First-principles data

According to MACE-MPA-0 (machine-learned potential), MnNiN2 [#122] has a bulk modulus B0 of 132 GPa.
At the PET-OMat-S (machine-learned potential) level, MgNi2In [#194] shows a bulk modulus B0 of 101 GPa.
At the SevenNet-0 (machine-learned potential) level, ScPd2In7 [I4/mmm] shows a bulk modulus B0 of 63 GPa.
At the PET-MAD-S 1.6 (machine-learned potential) level, Al7P4As3 [#146] shows a bulk modulus B0 of 74 GPa.
At the MACE-MPA-0 (machine-learned potential) level, CoCu5Al [#160] shows a bulk modulus B0 of 133 GPa.
According to r2SCAN, Y3Sc3AsS5 [Cm] has a bulk modulus B0 of 97 GPa.
According to r²SCAN+D3(BJ), AlGa3S4I4 [#8] has a bulk modulus B0 of 19 GPa.
According to PBEsol, ZrAgAl [#107] has a bulk modulus B0 of 116 GPa.
At the PET-MAD-S 1.6 (machine-learned potential) level, Mg2Ag4SnGeSe8 [#5] shows a bulk modulus B0 of 46 GPa.
According to SevenNet-0 (machine-learned potential), Mg2Pt3Al [Cmmm] has a bulk modulus B0 of 144 GPa.
At the PBEsol level, Ti5Ru4Ga [#123] shows a bulk modulus B0 of 204 GPa.
At the EAM (force field) level, Ag2Cu5 [#166] shows a bulk modulus B0 of 144 GPa.